Computed values

C<sub>2</sub>CuN<sub>2</sub>Se<sub>2</sub> in C2/m was studied in PBEsol+DMFT, where its max. long-lived d moment (PM state) equals 0.050 μ_B, its largest equal-time local magnetic moment of any d shell equals 0.419 μ_B and its ratio of the quasiparticle effective mass to the band mass equals 1.020. Within PBEsol+DMFT, SrPd2SnP in I4mm (-1.2% biaxial strain in the (001) plane) is found to have a max. long-lived d moment (PM state) of 0.017 μ_B, a largest equal-time local magnetic moment of any d shell of 0.683 μ_B and a ratio of the quasiparticle effective mass to the band mass of 1.014. Within PBEsol+DMFT, HgNi<sub>2</sub>Sc<sub>3</sub> in P4/mmm is found to have a max. long-lived d moment (PM state) of 0.072 μ_B, a largest equal-time local magnetic moment of any d shell of 1.016 μ_B and a ratio of the quasiparticle effective mass to the band mass of 1.132. Cu<sub>3</sub>Cr in Pmmn was studied in PBEsol+DMFT (remark: not the ground state), where its max. long-lived d moment (PM state) equals 3.938 μ_B and its largest equal-time local magnetic moment of any d shell equals 4.082 μ_B. AlCuNiPt in Pmmm was studied in PBEsol+DMFT, where its max. long-lived d moment (PM state) equals 0.044 μ_B, its largest equal-time local magnetic moment of any d shell equals 0.972 μ_B and its ratio of the quasiparticle effective mass to the band mass equals 1.231. Within PBEsol+DMFT, Ni<sub>5</sub>FeAs in P4/mmm (under 5 GPa pressure) is found to have a max. long-lived d moment (PM state) of 2.666 μ_B and a largest equal-time local magnetic moment of any d shell of 2.843 μ_B. WTa3Co7Cu in P3m1 was studied in PBEsol+DMFT, where its max. long-lived d moment (PM state) equals 0.355 μ_B, its largest equal-time local magnetic moment of any d shell equals 1.489 μ_B and its ratio of the quasiparticle effective mass to the band mass equals 1.372. Within PBEsol+DMFT, hexagonal MoP (under biaxial strain of +2% in the (11-20) plane, other dimensions fixed) is found to have a max. long-lived d moment (PM state) of 0.070 μ_B, a largest equal-time local magnetic moment of any d shell of 1.730 μ_B and a ratio of the quasiparticle effective mass to the band mass of 1.097. TiLiTl<sub>2</sub>Cl<sub>6</sub> in P-3m1 (with the lattice vectors of K<sub>2</sub>LiTiCl<sub>6</sub>) was studied in PBEsol+DMFT, where its max. long-lived d moment (PM state) equals 0.998 μ_B and its largest equal-time local magnetic moment of any d shell equals 1.401 μ_B. Within PBEsol+DMFT, Ni<sub>3</sub>Pd<sub>3</sub>Fe<sub>2</sub> in Pm is found to have a max. long-lived d moment (PM state) of 2.525 μ_B and a largest equal-time local magnetic moment of any d shell of 2.771 μ_B. Within PBEsol+DMFT, Ti<sub>2</sub>CSn in Ama2 is found to have a max. long-lived d moment (PM state) of 0.208 μ_B, a largest equal-time local magnetic moment of any d shell of 1.608 μ_B and a ratio of the quasiparticle effective mass to the band mass of 1.189. MnB in Cmcm (+0.8% biaxial strain in the (010) plane) was studied in PBEsol+DMFT, where its max. long-lived d moment (PM state) equals 1.150 μ_B, its largest equal-time local magnetic moment of any d shell equals 2.179 μ_B and its ratio of the quasiparticle effective mass to the band mass equals 2.852.